First-principles data

We ran rev-vdW-DF2 on the reaction cyclo[CCCHCHCH]* → CHCHCHCC* on Al-terminated RuAl(100) (remark: this method missed its lab check) and found that its activation energy (E$_a$) relative to the adsorbed reactant state is 1.80 eV.